Task: estimate the PET-OMat-S+D3(BJ) (machine-learned potential) result for C₂GeSi [P6₃mc, hexagonal] (remark: without LO-TO splitting).
Answer: maximum zone-center phonon frequency (no LO-TO splitting) 889 cm^-1

Task: estimate the GGA-PBE result for Fe₆GaGe₅Y [P6mm, hexagonal].
Answer: net magnetization 0.00 Bohr magnetons per atom

Q: What does PET-OMat-S+D3(BJ) (machine-learned potential) give for AsLi₂NbO₆ [R3, rhombohedral] (+1.5% uniaxial strain parallel to [0001])?
A: The E(ε) − E(0) is 0.696 meV atom⁻¹ and the axial stress under uniaxial loading (tensile positive) is 1.549 GPa.

Q: What does PET-OMat-S (machine-learned potential) give for C₃Nb₂Ta₃Ti [Cm, monoclinic]?
A: The minimum optical phonon frequency ω_min at the Γ point (imaginary modes negative) is 114.7 cm^-1.

Task: estimate the DFT-LDA result for Al₄CuIr₂Ni [Cmmm, orthorhombic] (+1.2% uniaxial strain parallel to [010]).
Answer: electronic density of states near the Fermi level (within about 0.2 eV) 0.300 states/eV per atom, E(ε) − E(0) 0.894 meV atom⁻¹ and axial stress under uniaxial loading (tensile positive) 1.419 GPa

Task: estimate the r²SCAN+D3(BJ) result for hexagonal La₂O₃ (+1% uniaxial strain parallel to [0001]) (remark: doubtful).
Answer: harmonic mean of the directional hole effective masses 1.843 mₑ

Task: estimate the GGA-PBE result for AlInO₄Zn [R3m, rhombohedral] (in the ScZnInO₄ lattice).
Answer: electron band mass 0.20 mₑ

Task: estimate the MEAM (force field) result for Cu₅Ni₂ [R-3m, rhombohedral].
Answer: minimum optical phonon frequency ω_min at the Γ point (imaginary modes negative) 50.74 cm^-1